First-principles data

| crystal | system | method | remark | result |
|---|---|---|---|---|
| InAlP$_2$ (P-4m2) with 3.12% of the P sites occupied by Te (6.8×10²⁰ cm⁻³) | ordered alloy, periodic array of neutral dopants, at the undoped r2SCAN lattice, no spin-orbit coupling | r²SCAN | the same calculation in HSE06 missed its lab check; the sampled k-points may miss some valleys | ε$_F$ − ε$_v$ 2.156 eV; electron optical effective mass 0.430 m₀; intraband plasma frequency 1.48 eV |
| m-zirconium(IV) oxide | F-F pair ($\mathrm{F_{O}}$–$\mathrm{F_{i}}$), charge -1, spin 1/2, on the O site with 3 Zr at a mean 2.09 Å, about C1 symmetry, nucleus: Zr with 7 O at 2.07 to 2.32 Å, 3.37 Å from the atom with the most spin | DD-PBE0 on HSE06 geometries | not checked against measurements | ⁹¹Zr quadrupole coupling constant C$_Q$ -17.2 MHz |
| aqueous-phase reaction between SiF$_3$(SiH$_3$) and NH$_2$OH forming SiF$_3$(ONH$_2$) and SiH$_4$ | undissociated molecules at 1 mol/L in pure water, no explicit solvent | PBE0-D3(BJ)/SMD//B3LYP-D4 | checked against only a few measurements | ΔG of reaction (25 °C) -82.5 kJ mol⁻¹ |
| SiHMe3 adsorbed on fluorinated bixbyite In2O3(111), with 3.4 bridging F per nm² | coverage 0.56 per nm², intact | r²SCAN+rVV10 | at best metastable, as a reacted form is lower in r2SCAN+rVV10 | shortest bond from adsorbate H to surface In 2.05 Å; largest change in Si-H bond length on adsorption 0.025 Å; largest change in Si-C bond length on adsorption -0.014 Å |